Formula & System & Theory & Remark & Lowest segregation energy, referenced to a substitutional site in bulk Al₂O₃ (negative values favour segregation) [eV] \\
\hline
Ca substituting for Al at the (10-14) twin boundary in corundum Al2O3 & charge -1, one solute atom per 0.67 nm² & GGA-PBEsol & not checked against measurements; no finite-size charge correction; the two grains differ in potential & -1.72 \\